compound; symmetry; functional; result
Au₆AgHf; C2/m, No. 12; r²SCAN; density of states at the Fermi level with spin-orbit coupling 0.38 per eV per atom
Mn₃WSc₂; C2/m, No. 12; r²SCAN; "density of states at the Fermi level with spin-orbit coupling 0.89 per eV per atom; cohesion energy calculated with SO coupling 4.21 eV/atom"
ZnAg₄Ca; Pmma, No. 51; r²SCAN; worst-axis ρ_0λ 22.1 ×10⁻¹⁶ Ω m²
Cd₂Rb₂Te₂Se; C2/m, No. 12; r2SCAN+rVV10; "hole effective mass along the b axis 0.39 m_e; m_h* (18° from c*) 2.6 m_e; hole effective mass at 18° from the a axis 20 m_e"
AlTi₅; P6̄2m, No. 189; r²SCAN; "average net Bader charge per Ti atom 0.24 e; average net Bader charge per Al atom -1.17 e"
ThGeS; I4/mmm; r²SCAN; bulk modulus B 105 GPa
Hf2MnRu; P4/mmm; r²SCAN; ρ 12.5 g/cm³
SnLa₂Ge₂; P4/mbm, No. 127; r²SCAN; volume 27 Å^3/atom
Re₂SbO₆; C2/c, No. 15; HSE; calculated band gap 0.0 eV
TiAl₂Br₈; C2/c, No. 15; r2SCAN+U+rVV10; "single-crystal elastic constant C44 7.2 GPa; single-crystal elastic constant C55 10.1 GPa; single-crystal elastic constant C66 6.6 GPa; single-crystal elastic constant C15 -6.4 GPa; single-crystal elastic constant C25 -1.0 GPa; single-crystal elastic constant C35 -3.8 GPa"
SnCuY₂; P2₁/m, No. 11; r²SCAN; volume 25 Å^3/atom
VTl₃S₄; I4̄3m, No. 217; r2SCAN + spin-orbit coupling; "VB spin splitting 0.00 meV; valence-band spin-splitting coefficient α 0.11 eV Å; conduction band spin-splitting energy 0.00 meV; coefficient α of the linear-in-k spin splitting in the conduction band 0.05 eV Å"
Zn₂Pd₄Ba₃; C2/m, No. 12; r²SCAN; "unscreened Drude plasma frequency ħω_p 3.43 eV; minimum unscreened plasma energy over polarizations 2.49 eV; lowest plasmon energy 6.75 eV; −Re(ε)/Im(ε) at a wavelength of 633 nm 0.15; solar absorptance of an opaque sample 46 %; visible light transmittance of a 10 nm film 42 %"
DyGdS₂Br₂; Pmm2, No. 25; r2SCAN+rVV10; "hole DOS mass m_dh 1.5 m_e; effective DOS N_v (T = 300 K) 4.7e+19 per cm³; valence-band separation E_v1 − E_v2 within the VBM spin channel 0.08 eV"
In₉Rh₄Zr₁₁; Cmmm, No. 65; r²SCAN; "n(Zr 4d) per atom summed over filled states 3.0; centroid of the occupied Zr 4d PDOS (E_F = 0) -2.12 eV; n(Rh 4d) per atom summed over filled states 8.3; centroid of the occupied Rh 4d PDOS (E_F = 0) -3.20 eV; n(In 5s) per atom summed over filled states 1.1; centroid of the occupied In 5s PDOS (E_F = 0) -6.30 eV"
Hf3Pt4Zn2; C2/m; r²SCAN; volume 17 Å^3/atom